gas-phase ligand exchange Sc(N(CH3)2)3 + AlCl3 → Sc(N(CH3)2)2Cl + Al(N(CH3)2)Cl2
functional: ωB97X-D3(BJ)
reaction entropy ΔSr (298 K, 1 bar): 10.0 J/(mol K)
ΔZPE of reaction: 4.7 kJ mol⁻¹

protonolysis reaction MoClF5(g) + HCl(g) → MoCl2F4(g) + HF(g)
functional: ωB97X-D3(BJ)
reaction entropy ΔSr (298 K, 1 bar): 3.1 J/(mol K)
ΔZPE of reaction: 3.7 kJ mol⁻¹